## Sc5Sn3 (#193), neutral H interstitial, 32-atom cell, Sn-rich
DFT (r2SCAN) results
formation energy: -0.77 eV

## ZrIrAs (Imm2), neutral Zr vacancy (16-fold site), 24-atom cell, from the pure elements
DFT (r2SCAN) results
formation energy: 3.96 eV

## Bi3La8SeTe4 (#166), neutral antisite Se on the Te sublattice (site 1 of 2), 32-atom cell, from the pure elements
DFT-PBEsol results
formation energy: -0.36 eV

## Pt2ScZn (#119), neutral antisite Pt on the Sc sublattice, 36-atom cell, from the pure elements
DFT (LDA) results
remark: doubtful: it includes the strain energy of another functional's geometry
formation energy: 3.25 eV

## Au2Cu3InSn6 (#164), neutral antisite Cu on the Sn sublattice (site 1 of 3), 36-atom cell, from the pure elements
DFT (r2SCAN) results
formation energy: 0.19 eV

## BiBr6HgRb (#149), neutral F interstitial, 27-atom cell, from the pure elements
DFT (LDA) results
remark: doubtful: it includes the strain energy of another functional's geometry
formation energy: -1.26 eV

## Pd6TaTe (#123), neutral C interstitial, 32-atom cell, from the pure elements
MACE-MPA-0 (machine-learned potential) results
formation energy: 2.31 eV

## NiPd2Se4 (#74), neutral antisite Ni on the Se sublattice (next to 2 Ni and 2 Pd), 28-atom cell, from the pure elements
DFT (r2SCAN) results
formation energy: 2.27 eV